Computed values

1. low-density non-crystalline InGaZnO4 (mass density 5.53 g/cm³), O atom (bonded to 1 In and 2 Ga; 3.36 Å from the defect) at interstitial H (charge -1; as H on metal; nearest metals Ga at 1.7 Å, Ga at 2.0 Å, Zn at 2.9 Å, Ga at 2.9 Å and Ga at 3.4 Å): r2SCAN meta-GGA (remark: such values missed their lab check; a learned potential made the glass; usually not the lowest form at this charge; includes a lasting rearrangement of the glass) NQCC C_Q for ¹⁷O 4.65 MHz, quadrupolar asymmetry parameter η_Q 0.41